Simulation summary

ordered Ca5N2Se0.5S1.5 (P1); GW (G0W0@r2SCAN); calculated energy band gap: 2.26 eV
HfBr2I2 (Cmmm), fixed PtBr2I2 cell; r2SCAN+D3(BJ); calculated energy band gap: 1.09 eV
Sb2Se2Te (R3m), +1.5% shear strain between [11-20] and [1-100]; HSE06+D3; calculated energy band gap: 0.64 eV
V-Ru compound V3Ru2 (P4/mmm), under biaxial strain of +1% in the (110) plane; MVS; calculated energy band gap: 0.00 eV
stannite Cu2CdSnSe4 (I-42m), -3% uniaxial strain along [100]; rSCAN; calculated energy band gap: 0.00 eV; vs observed: unstrained Cu2CdSnSe4 (stannite, I-42m): band gap = 0.94 eV (300 K, direct, average or recommended value)
AlGa5P5As (P3m1); SCAN; calculated energy band gap: 1.36 eV
Ba-Pd-Ga compound BaPd2Ga (R-3m), under biaxial strain of -1% in the (0001) plane; TASK; calculated energy band gap: 0.00 eV
Ta5Sb (tantalum antimonide) (P-62m); HSE06 hybrid DFT; calculated energy band gap: 0.00 eV